formula	case	theory	remark	transition level above valence band of bixbyite In2O3 (+2/+1) [eV]	transition level above valence band of bixbyite In2O3 (+1/0) [eV]
near-interface O vacancy with N incorporated in an amorphous Al2O3/bixbyite In2O3(001) stack	a-Al2O3 side of interface 1, d = 1.2 Å	HISS	one site in one model; a metastable level in HSE06; the same calculation in HSE06 missed its lab check	2.62	2.31